Zr2FePt3 (space group R-3m) | PET-OMat-S (machine-learned potential) | V/N: 16.9 A^3/atom
tin (space group Pm-3m) | LDA (remark: doubtful) | density of states within about 0.2 eV of the Fermi energy: 0.555 states/eV per atom
Cd1 Pb1 Pt1 (space group P4/nmm) | PBE | density of states within about 0.4 eV of the Fermi energy: 0.466 states/eV per atom
Co2 Ta1 Ti1 (space group P4/mmm) | PBE | crystallographic density Dx: 10.66 g cm⁻³ | mean distance to the closest neighbouring atom: 2.555 Å | lattice parameter along the a axis: 2.859 Å | unit-cell parameter c: 6.609 Å | avg. NN distance at the Co site (14 neighbors): 2.783 Å
Si3CGe2 (space group P3m1), -4.5% biaxial strain in the (0001) plane, other dimensions held | SevenNet-0 (machine-learned potential) | strain energy per atom: 40.74 meV per atom | average in-plane stress (tensile positive): -9.046 GPa
CaSrSn2O6 (space group P4/mmm) | PBE (remark: doubtful: it includes the strain energy of another functional's geometry) | E_form: -1.96 eV/atom
Hf3 S6 Se2 Sn1, two-dimensional structure, +1.5% biaxial strain in its plane | PBEsol | calculated band gap: 0.00 eV
CsLuS2 (space group P63/mmc), +3% biaxial strain in the (0001) plane | PET-OMAD-S+D3(BJ) (machine-learned potential) | strain energy per atom: 10.55 meV per atom | average in-plane stress (tensile positive): 2.063 GPa
InSc2N3 (space group Immm), on the lattice of YSc2N3 | PBEsol | wavenumber of the lowest-lying optical phonon at the Brillouin zone centre (negative if imaginary): 119.6 cm-1
Ti2CrN3 (space group P-3m1) | r²SCAN | V/N: 9.4 A^3/atom
C1 Ge1 Si1 Sn1 (space group Pmm2) | PBEsol | longest Sn–neighbour distance in the first coordination sphere: 2.258 Å
Na2 Nb1 O6 Ta1 (space group R-3), -2% uniaxial strain along [0001] | PBE (remark: doubtful) | directionally averaged hole effective mass (harmonic mean): 3.199 mₑ